DFT results

OSG (SiCOH) with one methyl group per three Si atoms (modeled as Si30C10O55H30), reaction Si-CH3 + H2S → Si-SH + CH4 of one molecule with one Si-CH3 bond, lowest value found among bonds of this type by rev-vdW-DF2 on r2SCAN+rVV10 geometries (remark: the same calculation in r2SCAN+rVV10 missed its lab check on reaction energies; the glass is a bond-switching model) → reaction energy (relative to the gas-phase molecule and pristine glass, by-product in the gas phase, negative if exothermic) -0.64 eV